Calculated properties

1. ordered Mg₀.₇₅Zn₀.₂₅O (P6̄m2): DFT-PBE unit-cell edge length a 3.515 Å, c-axis lattice parameter 8.567 Å, crystal density 3.664 g/cm3, average nearest-neighbour interatomic distance 2.030 Å
2. ordered Hf₀.₄Zr₀.₆O₂ (I4/mmm), -1% (001) biaxial strain: DFT-PBE unit-cell edge length a 3.570 Å, c-axis lattice parameter 25.59 Å, crystal density 8.050 g/cm3, average nearest-neighbour interatomic distance 2.193 Å, distance from hafnium to the closest atom in its first coordination shell 2.189 Å, largest Hf–ligand distance in the first coordination shell 2.189 Å
3. TiIrO₄ (Pmmm), uniaxially strained by +2% along [010]: DFT-PBE unit-cell edge length a 3.066 Å, unit cell dimension b 6.585 Å, c-axis lattice parameter 6.546 Å, crystal density 7.642 g/cm3, average nearest-neighbour interatomic distance 1.990 Å, distance from oxygen to the closest atom in its first coordination shell 1.982 Å
4. TiWO₅ (Amm2): DFT-PBEsol unit-cell edge length a 3.760 Å, unit cell dimension b 3.801 Å, c-axis lattice parameter 12.67 Å, crystal density 5.715 g/cm3, average nearest-neighbour interatomic distance 1.883 Å, distance from oxygen to the closest atom in its first coordination shell 1.815 Å